DFT results

paratellurite (TeO2), Mn substitutional on Te, dopant-favourable growth limit, (Δμ_Mn, Δμ_Te) = (-4.16, -0.97) eV with respect to the elements
functional: r²SCAN with HSE06 band edges
remark: not checked against measurements
formation energy with Fermi level in mid gap: 1.51 eV

MgZnO2 (Pmc21), interstitial N atom, chemically ordered alloy, elemental reservoirs (Δμ_i = 0 for all species)
functional: HSE06 hybrid DFT
remark: a lower state may be missing; not checked against measurements
formation energy with Fermi level in mid gap: 3.96 eV
most stable charge with Fermi level in mid gap: 1 e
formation energy with Fermi level at valence band top (charge +3): 0.48 eV
formation energy with Fermi level at valence band top (charge +1): 2.03 eV
formation energy with Fermi level at valence band top (charge 0): 4.42 eV
formation energy with Fermi level at valence band top (charge -1): 8.01 eV